Calculated properties

[PBEsol] InLuNi₂Y (#38), +2% biaxial strain in the (100) plane: average DOS within approximately ±0.2 eV of the Fermi level = 0.544 states/eV per atom, ΔE vs. the undeformed cell = 6.835 meV atom⁻¹, half-trace of the in-plane stress tensor (compression negative) = 2.784 GPa
[r2SCAN] Ge₅SiSn₂ (#156): average DOS within approximately ±0.2 eV of the Fermi level = 0.073 states/eV per atom
[PBEsol] MgScLuGe2 (Cmmm): average DOS within approximately ±0.2 eV of the Fermi level = 0.298 states/eV per atom
[r2SCAN] S₂Se₂VW, atomically thin sheet: average DOS within approximately ±0.2 eV of the Fermi level = 0.486 states/eV per atom
[LDA] PtSe₄W (#10): average DOS within approximately ±0.2 eV of the Fermi level = 0.517 states/eV per atom
[rev-vdW-DF2] Ni₃Ta (#139), on the lattice of TaPd3: average DOS within approximately ±0.2 eV of the Fermi level = 0.506 states/eV per atom, average band velocity magnitude at EF = 3.605 10⁵ m/s, highest spin magnetic moment among all atomic sites = 0.000 Bohr magnetons
[PBEsol] SiSn (#225) (remark: doubtful): average DOS within approximately ±0.2 eV of the Fermi level = 0.516 states/eV per atom
[PBEsol] FeB-type hafnium monosilicide: average DOS within approximately ±0.2 eV of the Fermi level = 0.217 states/eV per atom
[PBE] AgCu2AuSn2 (I4mm), at 1.5 GPa: average DOS within approximately ±0.2 eV of the Fermi level = 0.334 states/eV per atom
[r2SCAN] B2 LaZn: average DOS within approximately ±0.2 eV of the Fermi level = 1.011 states/eV per atom, average band velocity magnitude at EF = 4.019 10⁵ m/s
[PBE] CuIn₄ (#12), at 3 GPa: average DOS within approximately ±0.2 eV of the Fermi level = 0.442 states/eV per atom
[PBEsol] Al₃Co (#123), +1.6% biaxial strain in the (001) plane: average DOS within approximately ±0.2 eV of the Fermi level = 0.501 states/eV per atom, average band velocity magnitude at EF = 5.303 10⁵ m/s, ΔE vs. the undeformed cell = 4.735 meV atom⁻¹, half-trace of the in-plane stress tensor (compression negative) = 3.114 GPa
[LDA] CMoNNb (#5), -2% biaxial strain in the (001) plane: average DOS within approximately ±0.2 eV of the Fermi level = 0.172 states/eV per atom
[PBEsol] FeNiPdPt (#47), -4.5% biaxial strain in the (010) plane: average DOS within approximately ±0.2 eV of the Fermi level = 0.969 states/eV per atom, average band velocity magnitude at EF = 2.992 10⁵ m/s, spin polarization near the Fermi level = -52.49 %, highest spin magnetic moment among all atomic sites = 3.078 Bohr magnetons, half-trace of the in-plane stress tensor (compression negative) = -16.42 GPa
[PBE] L10 PdPt, +0.75% biaxial strain in the (001) plane: average DOS within approximately ±0.2 eV of the Fermi level = 1.887 states/eV per atom, average band velocity magnitude at EF = 3.217 10⁵ m/s, ΔE vs. the undeformed cell = 0.988 meV atom⁻¹, half-trace of the in-plane stress tensor (compression negative) = 1.413 GPa
[PBE] Pt2NiCd (C2/m), +1% biaxial strain in the (010) plane: average DOS within approximately ±0.2 eV of the Fermi level = 1.090 states/eV per atom, average band velocity magnitude at EF = 3.032 10⁵ m/s, ΔE vs. the undeformed cell = 2.764 meV atom⁻¹, half-trace of the in-plane stress tensor (compression negative) = 2.843 GPa